Simulation summary

We ran r2SCAN on an H atom (neighbours Zn at 1.73 Å (which has 4 O), In at 1.87 Å (5 O); nearest O at 2.46 and 2.60 Å) at interstitial H (charge -1; as H on metal; nearest metals Zn at 1.7 Å, In at 1.9 Å, Zn at 2.6 Å, Ga at 2.8 Å and Ga at 3.0 Å) in a-InGaZnO4 (cooling rate 270 K/ps) (remark: such values missed their lab check, which had only other elements; a learned potential made the glass; usually not the lowest form at this charge) and found that its quadrupole coupling C_Q of ²H is 0.058 MHz and its field-gradient asymmetry η is 0.28. We ran LAK on r2SCAN geometries on an H atom (of a hydroxyl; nearest O at 0.969 and 2.31 Å; its O has Zn at 1.98 Å (which has 4 O), Zn at 2.05 Å (4 O), Zn at 2.21 Å (4 O)) at interstitial H (charge +1; as a hydroxyl; nearest metals Zn at 2.4 Å, Zn at 2.4 Å, Zn at 2.5 Å, Zn at 2.9 Å and Zn at 2.9 Å) in amorphous indium zinc oxide with an atomic In:Zn ratio of 1:3 (remark: such values missed their lab check, which had only other elements; a learned potential made the glass) and found that its quadrupole coupling C_Q of ²H is 0.293 MHz and its field-gradient asymmetry η is 0.06. When an H atom (neighbours In at 1.88 Å (which has 5 O), In at 2.05 Å (5 O); nearest O at 2.62 and 2.73 Å) at an O vacancy holding one H (charge -1; as H on metal; the missing O was bonded to 2 In and 1 Ga; nearest metals Ga at 1.6 Å, In at 1.9 Å, In at 2.3 Å, In at 3.2 Å and Zn at 3.3 Å) in amorphous multicomponent oxide with In, Ga and Zn cations in a mole ratio of 1:2:1 is calculated with HSE06 on r2SCAN geometries (remark: such values missed their lab check, which had only other elements; a learned potential made the glass; metals trap two of the electrons, and in HSE06 such forms are almost never as stable as charge +1; the sign means little, as η is near 1), the quadrupole coupling C_Q of ²H is -0.030 MHz and the field-gradient asymmetry η is 0.99. When an H atom (neighbours Zn at 1.64 Å (which has 3 O), Ga at 2.01 Å (3 O); nearest O at 2.69 and 2.72 Å) at an O vacancy holding one H (charge -1; as H on metal; the missing O was bonded to 2 Ga and 2 Zn; nearest metals Ga at 1.5 Å, Ga at 1.6 Å, Zn at 1.9 Å, Zn at 2.4 Å and Zn at 2.9 Å) in amorphous Ga-Zn oxide (Ga:Zn = 1:1) is calculated with r2SCAN (remark: such values missed their lab check, which had only other elements; a learned potential made the glass; metals trap two of the electrons, and in HSE06 such forms are almost never as stable as charge +1), the quadrupole coupling C_Q of ²H is 0.055 MHz and the field-gradient asymmetry η is 0.16. When an H atom (neighbours Ga at 1.61 Å (which has 3 O), Ga at 1.76 Å (3 O); nearest O at 2.40 and 2.65 Å) at an O vacancy holding two H (charge 0; as two H on metals; the missing O was bonded to 3 Ga; nearest metals Ga at 1.6 Å, Ga at 2.0 Å, Ga at 2.1 Å, Ga at 3.5 Å and Ga at 3.5 Å) in amorphous gallium zinc oxide with an atomic Ga:Zn ratio of 5:1 is calculated with r2SCAN (remark: such values missed their lab check, which had only other elements; a learned potential made the glass), the quadrupole coupling C_Q of ²H is 0.091 MHz and the field-gradient asymmetry η is 0.17. When an H atom (of a hydroxyl; nearest O at 1.007 and 1.59 Å; its O has Zn at 2.10 Å (which has 4 O), In at 2.21 Å (5 O), In at 2.28 Å (5 O)) at interstitial H (charge +1; as a hydroxyl; nearest metals Ga at 2.5 Å, Zn at 2.6 Å, In at 2.7 Å, Zn at 2.8 Å and In at 3.0 Å) in amorphous multicomponent oxide with In, Ga and Zn cations in a mole ratio of 2:1:1 is calculated with LAK on r2SCAN geometries (remark: such values missed their lab check, which had only other elements; a learned potential made the glass; includes a lasting rearrangement of the glass), the quadrupole coupling C_Q of ²H is 0.174 MHz and the field-gradient asymmetry η is 0.11. When an H atom (of a hydroxyl; nearest O at 0.985 and 1.85 Å; its O has In at 2.13 Å (which has 6 O), In at 2.16 Å (5 O), Ga at 2.28 Å (6 O)) at interstitial H (charge +1; as a hydroxyl; nearest metals In at 2.6 Å, Ga at 2.8 Å, In at 2.8 Å, Ga at 3.0 Å and Ga at 3.0 Å) in amorphous indium gallium oxide with an atomic In:Ga ratio of 1:1 is calculated with LAK on r2SCAN geometries (remark: such values missed their lab check, which had only other elements; a learned potential made the glass), the quadrupole coupling C_Q of ²H is 0.230 MHz and the field-gradient asymmetry η is 0.03. When an H atom (of a hydroxyl; nearest O at 0.991 and 1.79 Å; its O has Zn at 2.01 Å (which has 4 O), Zn at 2.08 Å (5 O), In at 2.25 Å (5 O)) at interstitial H (charge +1; as a hydroxyl; nearest metals Zn at 2.4 Å, In at 2.8 Å, Zn at 2.8 Å, Zn at 2.8 Å and In at 2.9 Å) in amorphous indium zinc oxide with an atomic In:Zn ratio of 1:5 is calculated with r2SCAN (remark: such values missed their lab check, which had only other elements; a learned potential made the glass; includes a lasting rearrangement of the glass), the quadrupole coupling C_Q of ²H is 0.218 MHz and the field-gradient asymmetry η is 0.02. When an H atom (of a hydroxyl; nearest O at 0.972 and 2.23 Å; its O has Zn at 2.03 Å (which has 4 O), Zn at 2.12 Å (4 O), Zn at 2.13 Å (4 O)) at interstitial H (charge +1; as a hydroxyl; nearest metals Zn at 2.5 Å, Zn at 2.5 Å, Zn at 2.5 Å, Zn at 2.9 Å and Ga at 2.9 Å) in amorphous gallium zinc oxide with an atomic Ga:Zn ratio of 1:2 is calculated with r2SCAN (remark: such values missed their lab check, which had only other elements; a learned potential made the glass), the quadrupole coupling C_Q of ²H is 0.281 MHz and the field-gradient asymmetry η is 0.03. We ran r2SCAN on an H atom (of a hydroxyl; nearest O at 0.974 and 2.10 Å; its O has In at 2.18 Å (which has 6 O), In at 2.35 Å (6 O), In at 2.36 Å (6 O)) at interstitial H (charge +1; as a hydroxyl; nearest metals In at 2.7 Å, In at 2.8 Å, In at 2.9 Å, In at 2.9 Å and In at 3.0 Å) in amorphous multicomponent oxide with In, Ga and Zn cations in a mole ratio of 2:3:1 (remark: such values missed their lab check, which had only other elements; a learned potential made the glass) and found that its quadrupole coupling C_Q of ²H is 0.273 MHz and its field-gradient asymmetry η is 0.07. We ran HSE06 on r2SCAN geometries on an H atom (neighbours Zn at 1.63 Å (which has 3 O), Zn at 1.67 Å (3 O); nearest O at 2.41 and 2.85 Å) at an O vacancy holding one H (charge -1; as H on metal; the missing O was bonded to 1 Ga and 2 Zn; nearest metals Zn at 1.6 Å, Zn at 1.7 Å, Zn at 2.1 Å, Zn at 2.2 Å and Zn at 3.3 Å) in amorphous multicomponent oxide with In, Ga and Zn cations in a mole ratio of 1:1:4 (remark: such values missed their lab check, which had only other elements; a learned potential made the glass; it may ionize in a larger cell; metals trap two of the electrons, and in HSE06 such forms are almost never as stable as charge +1; includes a lasting rearrangement of the glass) and found that its quadrupole coupling C_Q of ²H is 0.082 MHz and its field-gradient asymmetry η is 0.20. When an H atom (of a hydroxyl; nearest O at 0.991 and 1.71 Å; its O has In at 2.13 Å (which has 6 O), In at 2.22 Å (6 O)) at interstitial H (charge -1; as a hydroxyl; nearest metals In at 2.6 Å, Zn at 2.7 Å, In at 2.7 Å, In at 2.7 Å and Zn at 2.8 Å) in amorphous In-Zn oxide (In:Zn = 2:1) is calculated with LAK on r2SCAN geometries (remark: such values missed their lab check, which had only other elements; a learned potential made the glass; it may ionize in a larger cell; metals trap two of the electrons, and in HSE06 such forms are almost never as stable as charge +1), the quadrupole coupling C_Q of ²H is 0.212 MHz and the field-gradient asymmetry η is 0.01. We ran r2SCAN on an H atom (neighbours In at 1.84 Å (which has 4 O), In at 2.03 Å (5 O); nearest O at 2.88 and 2.94 Å) at an O vacancy holding one H (charge +1; as H on metal; the missing O was bonded to 4 In; nearest metals In at 2.0 Å, In at 2.2 Å, In at 2.8 Å, In at 3.0 Å and In at 3.6 Å) in amorphous indium zinc oxide with an atomic In:Zn ratio of 5:1 (remark: such values missed their lab check, which had only other elements; a learned potential made the glass) and found that its quadrupole coupling C_Q of ²H is 0.048 MHz and its field-gradient asymmetry η is 0.41. We ran LAK on r2SCAN geometries on an H atom (neighbours In at 1.86 Å (which has 5 O), In at 2.12 Å (5 O); nearest O at 2.44 and 2.62 Å) at interstitial H (charge -1; as H on metal; nearest metals In at 1.9 Å, In at 2.1 Å, In at 3.0 Å, Zn at 3.3 Å and Ga at 3.6 Å) in amorphous multicomponent oxide with In, Ga and Zn cations in a mole ratio of 4:2:3 (remark: such values missed their lab check, which had only other elements; a learned potential made the glass; usually not the lowest form at this charge) and found that its quadrupole coupling C_Q of ²H is 0.035 MHz and its field-gradient asymmetry η is 0.83. When an H atom (neighbours Ga at 1.62 Å (which has 4 O), Ga at 1.89 Å (4 O); nearest O at 2.48 and 2.63 Å) at an O vacancy holding one H (charge -1; as H on metal; the missing O was bonded to 3 Ga; nearest metals Ga at 1.6 Å, In at 1.8 Å, Ga at 2.1 Å, Ga at 3.1 Å and Ga at 3.4 Å) in amorphous indium gallium oxide with an atomic In:Ga ratio of 1:5 is calculated with LAK on r2SCAN geometries (remark: such values missed their lab check, which had only other elements; a learned potential made the glass; metals trap two of the electrons, and in HSE06 such forms are almost never as stable as charge +1), the quadrupole coupling C_Q of ²H is 0.093 MHz and the field-gradient asymmetry η is 0.03.